DFT-r2SCAN gives Au2B2STe2Se [C2] a calculated band gap of 0.9 eV.